Simulation summary

Q: What does r2SCAN+rVV10 give for NiV2Se5 in Cmcm?
A: The quadrupole coupling size (V) is 2.76 MHz and the highest NQR line (V) is 0.576 MHz.

Q: What does r2SCAN meta-GGA give for Hf4 In3 Ti2 in C2/m, no. 12?
A: The electrons per atom (filled shells, Hf 5d) is 3.1, the band centre from the Fermi level (filled shells, Hf 5d) is -1.57 eV, the electrons per atom (filled shells, Ti 3d) is 2.8, the band centre from the Fermi level (filled shells, Ti 3d) is -1.12 eV, the electrons per atom (filled shells, In 5s) is 1.1 and the band centre from the Fermi level (filled shells, In 5s) is -6.20 eV.

Q: What does r2SCAN+U give for O9 Pu1 V3 in C2/c, no. 15?
A: The electrons per atom (filled shells, O 2p) is 4.7 and the band centre from the valence band top (filled shells, O 2p) is -4.27 eV.

Task: estimate the r2SCAN meta-GGA result for Ge2 K3 O7 Sc1 in P6$_3$/mmc, no. 194.
Answer: mean electron effective mass 0.56 m_e